Simulation summary

| compound | symmetry | theory | result |
|---|---|---|---|
| Ti2In5C | #164 | r2SCAN | magnetic moment 0.00 μB per atom |
| YZnAsO | #166 | r2SCAN | formation energy -2.03 eV per atom |